Computed values

The reaction O-H* + Ru(EtCp)(NC4H4) → O-Ru(EtCp)* + pyrrole (Ru(EtCp)(NC4H4) = (ethylcyclopentadienyl)(pyrrolyl)ruthenium) at a full inhibitor layer of acetic acid (bound by AcOH + OH* → C2H3O2* + H2O; 0.7 per nm²) on methylated amorphous SiO₂ with 2.8 Si-CH₃/nm² and 1.4 OH/nm² (model of SiOCH) (cell footprint 1.45 nm², gas pressure set to 10 Pa) was studied in transition-state theory on r²SCAN+rVV10 (remark: not checked against measurements; one patch of a glass that a learned potential made; the slab may have a lower form; with estimated vibrations), where its Arrhenius desorption energy E_des of the gaseous product, T = 250 °C equals 0.90 eV, its log10 of the frequency factor for desorption of the gaseous product in s⁻¹ at 250 °C equals 17.4 and its lg(k_des/s⁻¹) for gaseous product desorption, T = 250 °C equals 8.8.